Crystal  Symmetry  Case  Functional  Remark  Result
monoclinic HfO2  P21/c  F on O's site next to Sn on Hf's site, charge 0, spin 1/2, on the O site with 3 Hf at a mean 2.08 Å, about C1 symmetry, nucleus: O with 3 Hf at 2.13 to 2.21 Å and 1 Sn at 2.21 Å, 2.21 Å from the atom with the most spin  DD-PBE0 on HSE06 geometries  this charge is never the stable one  isotropic ¹⁷O hyperfine coupling a -93.5 MHz; axial ¹⁷O hyperfine coupling b (A∥ = a + 2b) -13.0 MHz; quadrupole coupling eQVzz/h of ¹⁷O -1.23 MHz; net spin on the atom (in its Voronoi cell) 0.092 electrons
monoclinic zirconium oxide  -  (Cl_O–Si_Zr) defect complex, charge 0, spin 1/2, on the O site with 3 Zr at a mean 2.09 Å, about C1 symmetry, nucleus: O with 4 Zr at 2.12 to 2.31 Å, 2.12 Å from the atom with the most spin  r²SCAN on HSE06 geometries  this charge is never the stable one; in a test radical the isotropic part was over 25% off the all-electron value  isotropic ¹⁷O hyperfine coupling a -3.18 MHz; axial ¹⁷O hyperfine coupling b (A∥ = a + 2b) -6.07 MHz